PBEsol gives MgLu2B6 (space group P6/mmm) an elastic Debye temperature of 694.2 K.